Calculated properties

| compound | space group | theory | remark | ΔH$_{mix}$ relative to Cs$_4$Ca$_2$Cl$_4$IBr$_3$ (Amm2) and Cs$_4$Ba$_2$Cl$_4$IBr$_3$ (Amm2) [meV per atom] |
|---|---|---|---|---|
| orthorhombic ordered Cs$_2$Ba$_{0.5}$Ca$_{0.5}$Cl$_2$I$_{0.5}$Br$_{1.5}$ | Amm2 | PBE0 | doubtful: it includes the strain energy of another functional's geometry | -2.930 |